According to HSE06 on r2SCAN geometries, an O atom (bonded to 3 In and 1 Zn; 2.48 Å from the defect) at interstitial H (charge -1; as H on metal; nearest metals In at 1.9 Å, In at 2.0 Å, In at 2.7 Å, Zn at 2.9 Å and In at 3.2 Å) in amorphous In-Ga-Zn oxide (In:Ga:Zn = 3:1:1) (remark: such values missed their lab check; a learned potential made the glass; usually not the lowest form at this charge; includes a lasting rearrangement of the glass; the sign means little, as η is near 1) has a quadrupole coupling C_Q of ¹⁷O of -2.67 MHz.